DFT results

Task: estimate the TPSS result for CSiO4 [Imm2].
Answer: computed smallest direct gap 5.867 eV